Simulation summary

gas-phase reaction Hf(MeCp)2(CH3)2 + Si(O)(OSiH3)2 → Hf(OSi(OSiH3)2(cyclo[C(CH3)CHCHCHCH]))(MeCp)(CH3)2, second reactant: a molecular model of a silanone, which is an Si=O; surface modeled: silica
functional: ωB97X-D3(BJ)
q$_{Hirshfeld}$(Hf) in the product: 0.67 e
partial charge on the reaction-site silicon of the product (Hirshfeld): 0.54 e